Calculated properties

According to DFT-HSE06, Ru2C (Pnnm) has an atomic volume of 11.1 Å³/atom. According to DFT-r2SCAN, TiMoN2 (P-6) has an atomic volume of 10.4 Å³/atom. At the DFT-r2SCAN level, InScO3 (R3c) shows an atomic volume of 12.2 Å³/atom. At the CHGNet 0.3.0 (machine-learned potential) level, MgInGa4S8 (F-43m) (uniaxial [111] strain of -2%) shows an atomic volume of 20.6 Å³/atom. At the DFT-r2SCAN level, MgCd2SeSTe (Cm) (ε_biax = +2% in the (001) plane) shows an atomic volume of 29.2 Å³/atom. At the EAM (force field) level, Ti2TaMo3 (P2/m) shows an atomic volume of 16.6 Å³/atom. According to DFT-PBEsol, Nb2RhNiCu2Al2 (P-4m2) has an atomic volume of 13.8 Å³/atom. According to DFT-PBEsol, Ti3Zn2Sn (P4/mmm) has an atomic volume of 16.2 Å³/atom.